Simulation summary

CH3NHCH2 adsorbed on Ru(10-11) | rev-vdW-DF2 | net adsorbate charge (Bader partitioning of the electron density) -0.15 e | change in work function due to adsorption of one adsorbate per 0.93 nm² -1.08 eV | highest unscaled harmonic adsorbate frequency ω_max 3323 1/cm
CH3N(CH2)CH3 adsorbed on Mo(110) | rev-vdW-DF2 | net adsorbate charge (Bader partitioning of the electron density) -0.45 e | change in work function due to adsorption of one adsorbate per 1.12 nm² -0.92 eV | highest unscaled harmonic adsorbate frequency ω_max 3029 1/cm